Calculated properties

formula, functional, C–C separation in the transition state of the bond undergoing scission [Å], "ν‡ (magnitude of the imaginary frequency, fixed slab) [1/cm]", transition-state net Bader charge of the adsorbate [e], "ZPE correction to Ea,fwd [eV]"
elementary step CHCCHCH(O)CCHC* + * → CHCCH(O)CHCCH* + C* on Rh(100), rev-vdW-DF2, 1.65, 206, -1.41, -0.10